Calculated properties

## IrSi (Pnma), vanadium interstitial
PBEsol on r2SCAN geometries results
remark: not checked against measurements
solution energy of V relative to bulk V: 1.84 eV

## ZrN (Fm-3m), Br trapped at a vacancy of Zr, Br next to 6 N and 4 Zr, including the vacancy's formation, Br taken from HBr with release of H2, removed Zr referred to the pure element
r²SCAN results
remark: not checked against measurements
solution energy without ZPE correction: 7.36 eV
ZPE-corrected solution energy: 7.37 eV